First-principles data

With DFT (PBE), we obtain for AsCoSbTh (space group P4/nmm) a density of 9.40 g/cm^3, an energy above the convex hull of competing phases of 33 meV atom⁻¹, a crystal binding energy relative to isolated atoms of 5.00 eV atom⁻¹ and a total density of states (TDOS) at EF of 0.43 per eV per atom.

Calculations on Cd2FH3O3 (space group Imm2) with r2SCAN+D4 yield a density of 5.10 g/cm^3 and an energy above the convex hull of competing phases of 12 meV atom⁻¹.

Calculations on IrPTe (space group Pmn21) with r2SCAN+D4 yield a density of 10.18 g/cm^3 and an energy above the convex hull of competing phases of 46 meV atom⁻¹.

With DFT (PBE), we obtain for GaIrMgPd (space group F-43m) a density of 10.97 g/cm^3, an energy above the convex hull of competing phases of 10 meV atom⁻¹, a crystal binding energy relative to isolated atoms of 4.35 eV atom⁻¹ and a total density of states (TDOS) at EF of 0.40 per eV per atom.

In experiments on RbCaF3 (Pm-3m), the density is 3.429 g/cm³ (cubic perovskite, 298 K, X-ray density). With DFT (r2SCAN), we obtain for RbCaF3 (space group Pm-3m) a density of 3.44 g/cm^3, an energy above the convex hull of competing phases of -8 meV atom⁻¹ and a crystal binding energy relative to isolated atoms of 4.81 eV atom⁻¹.

Calculations on ScRu2 (space group P63/mmc) with DFT (r2SCAN) yield a density of 8.48 g/cm^3, an energy above the convex hull of competing phases of -32 meV atom⁻¹, a crystal binding energy relative to isolated atoms of 5.94 eV atom⁻¹ and a total density of states (TDOS) at EF of 1.01 per eV per atom.

With hybrid DFT (HSE06), we obtain for CrN2Nd2S (space group Pmmn) a density of 6.61 g/cm^3.

With DFT (r2SCAN), we obtain for Li4O6Rb2U (space group P-3m1) a density of 4.86 g/cm^3, an energy above the convex hull of competing phases of 148 meV atom⁻¹ and a crystal binding energy relative to isolated atoms of 4.63 eV atom⁻¹.

Calculations on Cl2OTa (space group C2/m) with DFT (r2SCAN) yield a density of 5.27 g/cm^3 and a crystal binding energy relative to isolated atoms of 5.46 eV atom⁻¹.

Calculations on W3TeSe5 (space group Cmc21) with r2SCAN+rVV10 yield a density of 9.18 g/cm^3, an energy above the convex hull of competing phases of 15 meV atom⁻¹ and a crystal binding energy relative to isolated atoms of 5.09 eV atom⁻¹.

With r2SCAN+U, we obtain for Ca2CrF6 (space group Pmma) a density of 3.27 g/cm^3 and an energy above the convex hull of competing phases of 79 meV atom⁻¹.

Calculations on Cl3CsCu2 (space group Cmcm) with DFT (PBE) yield a density of 3.55 g/cm^3, an energy above the convex hull of competing phases of -4 meV atom⁻¹ and a crystal binding energy relative to isolated atoms of 3.00 eV atom⁻¹.

Calculations on Mn2Fe3ZnGe2 (space group R3m) with DFT (PBE) yield a density of 8.23 g/cm^3, an energy above the convex hull of competing phases of 135 meV atom⁻¹, a crystal binding energy relative to isolated atoms of 3.85 eV atom⁻¹ and a total density of states (TDOS) at EF of 0.74 per eV per atom.

With DFT (r2SCAN), we obtain for Fe4RhP (space group P-3m1) a density of 8.32 g/cm^3, an energy above the convex hull of competing phases of 148 meV atom⁻¹, a crystal binding energy relative to isolated atoms of 4.73 eV atom⁻¹ and a total density of states (TDOS) at EF of 0.49 per eV per atom.

Calculations on As2Fe2Na (space group I4/mmm) with DFT (r2SCAN) yield a density of 4.85 g/cm^3, an energy above the convex hull of competing phases of -11 meV atom⁻¹ and a crystal binding energy relative to isolated atoms of 3.53 eV atom⁻¹.

Calculations on Ba2O6TaY (space group Fm-3m) with DFT (r2SCAN) yield a density of 7.03 g/cm^3, an energy above the convex hull of competing phases of -84 meV atom⁻¹ and a crystal binding energy relative to isolated atoms of 6.80 eV atom⁻¹.